1. GeSi3 [Pmn21, #31], (001) biaxial strain, ε_∥ = +1.5%, ε_⊥ = 0: DFT-LDA energy relative to the unstrained structure 5.880 meV per atom, average in-plane stress (tensile positive) 3.029 GPa
2. TiSi2O6 [C222], +2% biaxial strain in the (001) plane: PW91 energy relative to the unstrained structure 4.259 meV per atom, average in-plane stress (tensile positive) 2.227 GPa